First-principles data

Q: What does HSE06 + one-dimensional multiphonon theory give for Co on Ga's site in InGaZnO4 [P2/m] (with its cations ordered, net spin 4 μB at charge 0 and 3 μB at charge -1) (remark: other routes probably dominate; such values missed their lab check badly, and real capture can be far faster)?
A: The direct multiphonon capture cross-section at 150 K (hole capture at charge -1) is 3e-18 cm², the direct multiphonon capture cross-section at 450 K (hole capture at charge -1) is 2.4e-17 cm², the direct multiphonon capture coefficient at 300 K (hole capture at charge -1) is 6.7e-11 cm³/s and the activation energy of the capture cross-section near 300 K (hole capture at charge -1) is 0.06 eV.

Task: estimate the HSE06 + one-dimensional multiphonon theory result for a vacancy of Ge next to interstitial F in diamond-cubic Ge [Fd-3m] (net spin 1 μB at charge 0 and 2 μB at charge -1) (remark: the spin is unsure; from an extrapolated curve; other routes probably dominate; such values missed their lab check badly, and real capture can be far faster).
Answer: direct multiphonon capture cross-section at 150 K (hole capture at charge -1) 1.1e-17 cm², direct multiphonon capture cross-section at 450 K (hole capture at charge -1) 3.1e-15 cm², direct multiphonon capture coefficient at 300 K (hole capture at charge -1) 1.2e-08 cm³/s and activation energy of the capture cross-section near 300 K (hole capture at charge -1) 0.12 eV